{"compound": "bilayer of α-In2Se3 (fourfold side down) in AbBcA CaAbC stacking", "system": "sites labeled bottom to top, uppercase for anions and lowercase for cations", "method": "r2SCAN+rVV10", "remark": "not checked against measurements; rough, as the gap is nearly or fully closed; a layer's own planes slip at some shifts, so it may keep its form only by symmetry", "vacuum-aligned VBM (top-side vacuum, at fractional distance 0.30 from Γ to M) [eV]": -6.706, "layer-resolved VBM weight (layer 1, numbered bottom to top) [%]": 0.00, "layer-resolved VBM weight (layer 2, numbered bottom to top) [%]": 100, "CBM energy at the Γ point referenced to the top-surface vacuum level [eV]": -6.639, "proportion of the conduction-band-edge state localised in layer 1 from the bottom [%]": 92, "proportion of the conduction-band-edge state localised in layer 2 from the bottom [%]": 8}
{"compound": "a 5-layer stack of WS2 in AbA CaC AbA CaC AbA stacking", "system": "sites lettered from the bottom, anions in capitals", "method": "r2SCAN+rVV10", "remark": "not checked against measurements", "E_v(Γ) vs. top-surface vacuum level [eV]": -5.346, "layer-resolved VBM weight (layer 1, numbered bottom to top) [%]": 6, "layer-resolved VBM weight (layer 2, numbered bottom to top) [%]": 24, "layer-resolved VBM weight (layer 3, numbered bottom to top) [%]": 40, "layer-resolved VBM weight (layer 4, numbered bottom to top) [%]": 24, "layer-resolved VBM weight (layer 5, numbered bottom to top) [%]": 6}
{"compound": "4-layer stack of InSe in AbbA BccB CaaC AccA stacking", "system": "sites labeled bottom to top, uppercase for anions and lowercase for cations", "method": "HSE06 on r2SCAN+rVV10 geometries", "remark": "not checked against measurements", "VBM relative to the vacuum level above (at 0.11 of the way from Γ to K) [eV]": -5.934, "layer-resolved VBM weight (layer 1, numbered bottom to top) [%]": 16, "layer-resolved VBM weight (layer 2, numbered bottom to top) [%]": 37, "layer-resolved VBM weight (layer 3, numbered bottom to top) [%]": 34, "layer-resolved VBM weight (layer 4, numbered bottom to top) [%]": 13, "CBM energy at the Γ point referenced to the top-surface vacuum level [eV]": -4.423}
{"compound": "single layer of SnS-type SnS", "system": "biaxial strain of -1%, optimized from a polar starting geometry", "method": "PBEsol with spin-orbit coupling", "remark": "not checked against measurements", "valence band maximum relative to the vacuum above (at 0.75 of the way from Γ to X) [eV]": -4.405, "conduction band minimum at 0.80 of the way along Γ–Y relative to the top vacuum level [eV]": -3.227}
{"compound": "pair of Ga2Se3 monolayers isostructural with α-In2Se3 and stacked as AbBcA (lower, fourfold side down) and BaCcB (upper, fourfold side up)", "system": "sites labeled bottom to top, uppercase for anions and lowercase for cations", "method": "optB86b-vdW", "remark": "not checked against measurements", "VB edge position relative to E_vac on the upper side [eV]": -4.960, "CB edge position vs. top vacuum level [eV]": -4.215}
{"compound": "a parallel bilayer of GaSe-type AlS on H-MoTe2 in AbA CaaC stacking", "system": "sites lettered from the bottom, anions in capitals, strained to a common lattice", "method": "rev-vdW-DF2 with spin-orbit coupling", "remark": "not checked against measurements", "VBM at K relative to the vacuum level above [eV]": -4.939, "layer-resolved VBM weight (layer 1, numbered bottom to top) [%]": 100, "layer-resolved VBM weight (layer 2, numbered bottom to top) [%]": 0.00, "CBM energy at the K point referenced to the top-surface vacuum level [eV]": -4.303, "proportion of the conduction-band-edge state localised in layer 1 from the bottom [%]": 3, "proportion of the conduction-band-edge state localised in layer 2 from the bottom [%]": 97}
{"compound": "4-layer stack of H-MoTe2 in AbA BaB AbA BaB stacking", "system": "sites labeled bottom to top, uppercase for anions and lowercase for cations", "method": "rev-vdW-DF2", "remark": "not checked against measurements", "VB edge position relative to E_vac on the upper side [eV]": -4.985, "CB edge position vs. top vacuum level [eV]": -4.185}
{"compound": "a 5-layer stack of MoS2 in AbA CaC AbA BaB AbA stacking", "system": "sites lettered from the bottom, anions in capitals", "method": "r2SCAN+rVV10", "remark": "not checked against measurements", "E_v(Γ) vs. top-surface vacuum level [eV]": -5.538, "layer-resolved VBM weight (layer 1, numbered bottom to top) [%]": 5, "layer-resolved VBM weight (layer 2, numbered bottom to top) [%]": 23, "layer-resolved VBM weight (layer 3, numbered bottom to top) [%]": 39, "layer-resolved VBM weight (layer 4, numbered bottom to top) [%]": 27, "layer-resolved VBM weight (layer 5, numbered bottom to top) [%]": 6}
{"compound": "stack of α-In2Se3-type In2S3 (fourfold side down), α-In2Se3-type In2S3 (fourfold side up) and α-In2Se3-type In2S3 (fourfold side down) (bottom to top) in AbBcA BcAaB AbBcA stacking", "system": "sites labeled bottom to top, uppercase for anions and lowercase for cations", "method": "HSE06 on r2SCAN+rVV10 geometries", "remark": "not checked against measurements", "VBM relative to the vacuum level above (at 0.39 of the way from Γ to K) [eV]": -7.659, "layer-resolved VBM weight (layer 1, numbered bottom to top) [%]": 50, "layer-resolved VBM weight (layer 2, numbered bottom to top) [%]": 50, "layer-resolved VBM weight (layer 3, numbered bottom to top) [%]": 0.00, "CBM energy at the Γ point referenced to the top-surface vacuum level [eV]": -5.896, "proportion of the conduction-band-edge state localised in layer 1 from the bottom [%]": 10}
{"compound": "single-layer NbOBr2 with the NbOI2-type structure", "system": "biaxial strain of +4%, optimized from a polar starting geometry", "method": "DFT (r2SCAN)", "remark": "not checked against measurements", "VB edge position relative to E_vac on the upper side [eV]": -5.827, "CB edge position vs. top vacuum level [eV]": -4.491}
{"compound": "monolayer SnS2 on monolayer HfS2 in antiparallel AbC BaC stacking", "system": "site letters run upward, cations lowercase and anions uppercase, layers constrained to equal in-plane lattice constants", "method": "r2SCAN+rVV10", "remark": "not checked against measurements", "E_v(Γ) vs. top-surface vacuum level [eV]": -6.785, "layer-resolved VBM weight (layer 1, numbered bottom to top) [%]": 99, "layer-resolved VBM weight (layer 2, numbered bottom to top) [%]": 1, "CB edge position (M point) vs. top vacuum level [eV]": -5.255, "proportion of the conduction-band-edge state localised in layer 1 from the bottom [%]": 52, "proportion of the conduction-band-edge state localised in layer 2 from the bottom [%]": 48}
{"compound": "parallel bilayer SnSe2 with AbC BcA stacking", "system": "sites labeled bottom to top, uppercase for anions and lowercase for cations", "method": "rev-vdW-DF2 with spin-orbit coupling", "remark": "not checked against measurements", "E_v(Γ) vs. top-surface vacuum level [eV]": -6.063, "layer-resolved VBM weight (layer 1, numbered bottom to top) [%]": 50, "layer-resolved VBM weight (layer 2, numbered bottom to top) [%]": 50, "CB edge position (M point) vs. top vacuum level [eV]": -5.696, "proportion of the conduction-band-edge state localised in layer 1 from the bottom [%]": 50, "proportion of the conduction-band-edge state localised in layer 2 from the bottom [%]": 50}